With r²SCAN+D3(BJ), we obtain for gallium-site tin (Sn_Ga) (site 4 of 5) in In3Ga5Se8 (P3m1, No. 156) (1-in-15 replacement) a calculated gap between filled and empty levels of 0.000 eV.

Calculations on oxygen-site carbon (C_O) in cubic inverse perovskite Ca3GeO (C doping level: 25%) with AM05 (remark: doubtful: the moment doesn't fit the electron count, so bands are partly filled on this k-mesh) yield a calculated gap between filled and empty levels of 0.000 eV.

With PBEsol+U, we obtain for a neutral Zn-on-Cu antisite in H6Cu3ZnO6Cl2 (P-3m1) (36-atom cell) a calculated gap between filled and empty levels of 1.730 eV.

With AM05, we obtain for Sr3MnN3 (Cmcm, No. 63) a calculated gap between filled and empty levels of 0.000 eV.